Simulation summary

According to r²SCAN, Eu(BH4)2 (europium(II) borohydride) (space group Fdd2) has a mean electron effective mass of 0.60 electron masses. According to r2SCAN+rVV10, Na2BeSnCl6 (space group R3) has a mean electron effective mass of 1.80 electron masses. According to r2SCAN+U, UNpCl6 (space group R-3) has a mean electron effective mass of 26.00 electron masses. At the r²SCAN level, RbLi6TaO6 (space group R-3m) shows a mean electron effective mass of 3.40 electron masses. According to r2SCAN+rVV10, BaTeCl6 (space group C2/m) has a mean electron effective mass of 0.57 electron masses. At the r2SCAN+U level, La3FeO6 (space group Cmc21) shows a mean electron effective mass of 8.60 electron masses. At the r2SCAN+rVV10 level, LiPbInCl6 (space group P-31c) shows a mean electron effective mass of 1.20 electron masses. At the r²SCAN level, Li2NpPuS4 (space group P2/m) shows a mean electron effective mass of 8.90 electron masses. At the r2SCAN+rVV10 level, C2H6O2N4 (space group P21/c) shows a mean electron effective mass of 2.50 electron masses. At the r²SCAN level, La2O2Te (lanthanum oxytelluride) (space group P63/mmc) shows a mean electron effective mass of 0.77 electron masses. At the r²SCAN level, Ba3Lu2O6 (space group I4/mmm) shows a mean electron effective mass of 1.10 electron masses. At the r2SCAN+U level, K2LiCoF6 (space group Immm) shows a mean electron effective mass of 17.00 electron masses. At the r2SCAN+rVV10 level, MgCdSe2 (space group Pc) shows a mean electron effective mass of 0.17 electron masses. According to r2SCAN+rVV10, C20H13N3S (space group P-1) has a mean electron effective mass of 2.50 electron masses. According to r²SCAN, Cs3HgZn2F9 (space group P-3m1) has a mean electron effective mass of 0.52 electron masses. At the r²SCAN level, CaSn2O5 (space group P-1) shows a mean electron effective mass of 0.34 electron masses. At the r²SCAN level, K2SrTh2Mo6O24 (space group P-1) shows a mean electron effective mass of 20.00 electron masses. According to r²SCAN, Sr2EuRuO6 (space group P21/c) has a mean electron effective mass of 7.90 electron masses. At the r2SCAN+rVV10 level, Cu2TeBr6 (space group R-3) shows a mean electron effective mass of 0.87 electron masses. At the r2SCAN+rVV10 level, Rb2PtBrCl3 (space group Amm2) shows a mean electron effective mass of 0.90 electron masses. At the r²SCAN level, Li2BiPaO6 (space group R-3) shows a mean electron effective mass of 2.20 electron masses. At the r²SCAN level, NpZn3As3 (space group R-3) shows a mean electron effective mass of 0.39 electron masses. At the r²SCAN level, Sr2InGaO5 (space group Cmc21) shows a mean electron effective mass of 0.34 electron masses. According to r²SCAN, KNaPdF6 (space group P312) has a mean electron effective mass of 21.00 electron masses. At the r²SCAN level, SiO2 (silica) (space group P1) shows a mean electron effective mass of 0.56 electron masses. Measurements on SiO2 (amorphous) find an electron mass of 0.5 m_e (film, tunnelling effective mass, thermally grown thin oxide, Fowler-Nordheim tunnelling). According to r²SCAN, KSeO2F (potassium fluoroselenite) (space group P21/m) has a mean electron effective mass of 1.20 electron masses. At the r2SCAN+rVV10 level, BaPb2P2 (space group R-3m) shows a mean electron effective mass of 0.18 electron masses. At the r2SCAN+rVV10 level, K2TlDyI6 (space group R3) shows a mean electron effective mass of 0.97 electron masses. At the r2SCAN+rVV10 level, C7H7AgO3S (space group P21/c) shows a mean electron effective mass of 1.40 electron masses. At the r2SCAN+rVV10 level, C6H9BBr3P (space group P21/c) shows a mean electron effective mass of 4.90 electron masses. According to r2SCAN+U, Na2TlUCl6 (space group R3) has a mean electron effective mass of 3.40 electron masses. According to r²SCAN, AlCrSe3 (space group Pnma) has a mean electron effective mass of 1.70 electron masses.